First-principles data

At the r²SCAN level, Gd₂OsB₆ [Pbam] shows a nearest neighbours (B–B) of 1.73 Å, a nearest neighbours (Os–B) of 2.35 Å and a nearest neighbours (Gd–B) of 2.63 Å.
According to r²SCAN, YCu₂AlSi [I4mm] has a nearest neighbours (Cu–Si) of 2.36 Å, a nearest neighbours (Cu–Al) of 2.42 Å and a nearest neighbours (Y–Si) of 3.10 Å.
At the r²SCAN level, TaBe2 [Fd-3m] shows a nearest neighbours (Be–Be) of 2.30 Å and a nearest neighbours (Ta–Be) of 2.70 Å.
At the r²SCAN+rVV10 level, KLuS₂ [P6₃/mmc] shows a nearest neighbours (Lu–S) of 2.70 Å and a nearest neighbours (K–S) of 3.15 Å.